Simulation summary

We ran HSE06-D3(BJ) on the band of the torsion of OH bonded to Si (one mode per cell) at the reacting site before the step O-HfBr3* + H2S → O-HfBr2(SH)* + HBr (earlier: HfBr4 binds at O-H and loses Br as HBr) on (101)-oriented alpha-cristobalite SiO$_{2}$ with 4.9 Q3 Si-OH surface sites per nm² (slab model with a cell area of 1.6 nm²) (remark: not checked against measurements) and found that its infrared intensity (per cell, field normal to the surface) is 0.5 km/mol.